Computed values

Crystal, Symmetry, System, Theory, Remark, Highest spin moment of any atom [μB]
Na3BiCo2O6, C2/m, -, DFT (r2SCAN), -, 2.690
CrAgMgF6, "P321, #150", -, PBE+U, -, 2.910
CrTiO3, "R32, #155", "biaxial ε_∥ = +3%, (0001) plane", PBE+U, -, 3.022
ilmenite-type manganese metastannate, "R-3, #148", -, WC, not the ground state, 4.306